| Crystal | Symmetry | System | Functional | Remark | Result |
|---|---|---|---|---|---|
| gas-phase dissociative ionization e⁻ + GeCl2(OEt) → GeCl2⁺ + OEt + 2 e⁻ | - | - | B2GP-PLYP-D3(BJ)//ωB97X-D3(BJ) | not checked against measurements; a structure keeps a stray imaginary mode | 0 K thermochemical limit for the reaction 11.85 eV |
| surface reaction CH2CCC(ads) + O(ads) → CHCCC(ads) + OH(ads) on Ru(0001) | - | - | optB88-vdW//rev-vdW-DF2 | the same calculation in rev-vdW-DF2 missed its lab check | E_TS − E_IS, with the reactants adsorbed separately as the initial state 1.82 eV |
| amorphous SiO2 with 4.1 OH per nm² | - | reaction WF6 → WF5* + F* at a full inhibitor layer of bis(dimethylamino)dimethylsilane (bound by SiMe2(NMe2)2 + H* → SiC4H12N* + C2H7N; 2.1 per nm²), 1.45 nm² cell, gas at 10 Pa | transition-state theory on rev-vdW-DF2//r2SCAN+rVV10 | not checked against measurements; a product has no bond to the surface, and might desorb; a surface atom is drawn up, over an unknown barrier; an unconfirmed saddle; one patch of a glass that a learned potential made; the product can fall back, so it assumes a further step that takes 1 s; the slab has a lower form; with estimated vibrations | base-10 logarithm of the per-site net rate in s⁻¹ at 250 °C, assuming no competing reactions -14.4; base-10 logarithm of the per-site net rate in s⁻¹ at 400 °C, assuming no competing reactions -11.4; base-10 logarithm of the per-site net rate in s⁻¹ at 550 °C, assuming no competing reactions -10.7 |
| gas-phase reaction ScCp2(CF3) → ScCp2 + CF3 | - | - | r2SCAN-D4//PBE0-D3(BJ) | not checked against measurements | bond strength as the dissociation enthalpy at T = 298 K 312.9 kJ/mol |
| amorphous TiSi2O6 with one added Al atom | - | q = +3 e, Fermi level in mid-gap, arithmetic mean over the global-minimum sites of the cells | PBEsol on r2SCAN geometries | not checked against measurements; a learned potential made the glass | dissolution energy relative to bulk Al -2.60 eV; incorporation energy relative to an isolated Al atom -6.41 eV |
| amorphous indium gallium oxide with an atomic In:Ga ratio of 1:2 | - | In atom (neighbours O at 2.07, 2.08, 2.12, 2.14 and 2.39 Å; nearest metal Ga at 3.14 Å; 5.3 Å from the defect) at an O vacancy (charge +1; the missing O was bonded to 1 In and 2 Ga; nearest metals Ga at 1.7 Å, In at 1.9 Å, Ga at 2.3 Å, In at 2.7 Å and Ga at 3.5 Å) | r2SCAN | a learned potential made the glass; this form is never the stable one in HSE06 | atomic s spin population ρ_s in the PAW sphere 0.002 electrons; p-orbital spin population in the atom's PAW sphere 0.001 electrons; d contribution to the atomic spin moment inside the PAW sphere 0.000 electrons |
| free-standing (010)-cut slab of Pbca TiO2 (brookite) containing 2 layers of metal atoms | - | indices based on a 9.2 × 5.4 × 5.1 Å unit cell, bare surfaces | one-shot HSE06 on r2SCAN+rVV10 orbitals and geometries | not checked against measurements; the film left that phase as it relaxed, and what it became depends on the search; the k-mesh can miss a band edge | VBM depth below the mean vacuum level of the two faces 9.29 eV |
| c-Si | - | (Au_{Si}–F_{i}) defect complex, charge +1, spin 1/2, about Cs symmetry, nucleus: Si with 4 Si at 2.34 to 2.35 Å, 3.72 Å from the atom with the most spin | r2SCAN on HSE06 geometries | - | integrated spin magnetization in the atom's Voronoi volume 0.053 electrons |
| ZrSiTe | P4/nmm | r2SCAN structure | PBEsol + Boltzmann transport with a constant mean free path | the same calculation in r2SCAN missed its lab check; without dispersion, so weakly bound layers or chains may lie too far apart; so anisotropic that a polycrystal's value can lie far from the mean | initial slope dρ_H/dB of the ordinary Hall resistivity for B ∥ a at 295 K (negative if electron-like) -14.2 ×10⁻¹⁰ m³/C; low-field ordinary Hall coefficient R_H at 295 K for B ∥ c 1.34 ×10⁻¹⁰ m³/C; low-field ordinary Hall constant at 295 K, averaged over field directions (positive if hole-like) -9.03 ×10⁻¹⁰ m³/C |
| (0001) surface of fluorinated α-Al2O3, 10.2 F atoms/nm² | - | reaction Al* + 3 F* + 2 HCOOH(g) → Al vacancy + AlF(HCOO)2(g) + 2 HF(g) at a top Al atom (originally bonded to 3 F and 3 O), restructured surface, 1.37 nm² supercell | r2SCAN+rVV10 | this method missed its lab check on which materials etch; the starting site has a lower form; the surface has many rebuilt forms, and lower ones may exist | ΔE_rxn per atom removed (overall reaction) 4.49 eV |
| bulk MgCl2 | R-3m | etch reaction MgCl2(s) + 2 NMe3(g) → MgCl2(NMe3)2(g) | ωB97M-V//r2SCAN+rVV10 | only r2SCAN+rVV10 has a lab check's verdict | ΔE_rxn per atom removed (overall reaction) 0.03 eV |
| a-InGaZnO (In:Ga:Zn = 1:1:2) | - | O atom (bonded to 1 In, 1 Ga and 1 Zn at 1.83 to 2.10 Å), quenched sample no. 2, free of defects | LAK on r2SCAN geometries | such values missed their lab check; a learned potential made the glass; the sign means little, as η is near 1 | oxygen-17 quadrupolar coupling C_Q -3.61 MHz |